Calculated properties

crystal; space group; system; method; result
Na15W4O20; P-1; -; r2SCAN+U; "shear modulus 41 GPa; Young's modulus 102 GPa"
NaZn3AlSe5; P212121; -; r2SCAN+rVV10; volume 22.5 Å³/atom
Na2HfO3; C2/m; -; HSE06 hybrid DFT; calculated least direct gap 6.38 eV
Tm2Ru2Sn; C2/c; -; r2SCAN meta-GGA; "density 10.55 g/cm³; energy above competing phases 14 meV/atom; states at Fermi level 0.25 per eV per atom"
Ta5S; P4/nmm; (001) surface; r2SCAN+rVV10; surface energy 0.34 J/m2
LuScC; C2/m; -; r2SCAN meta-GGA; energy of formation -0.53 eV/atom
CaCu5-type ThCo5; -; (20-21) face; r2SCAN meta-GGA; work function 3.73 eV
Li3NbSe4; Pmn2_1; -; r2SCAN+rVV10; net moment 0.00 μB/atom
NaCa2NiCl3; P4/mmm; -; r2SCAN+rVV10; volume 24.4 Å³/atom
Co3Pt5; Cmmm; neutral point defect V_{Pt}; r2SCAN meta-GGA; change of the net moment by a vacancy -0.69 μB
Nb2ZnC; P6_3/mmc; -; r2SCAN meta-GGA; "shear modulus 97 GPa; Young's modulus 245 GPa"
La3PaO7; Cmcm; -; r2SCAN+rVV10, without spin-orbit coupling, averaged at 300 K, over all directions; mean hole mass 3.72 mₑ
K5Mo4SbO16; P1; no spin; r2SCAN meta-GGA; calculated band gap 3.52 eV
Sr3B2N4; Pm-3m; -; r2SCAN+rVV10; energy of formation -1.33 eV/atom
NaLiBe3O4; P-1; -; r2SCAN meta-GGA; net moment 0.00 μB/atom
FeAlO3; C2/m; -; r2SCAN+U; energy of formation -2.49 eV/atom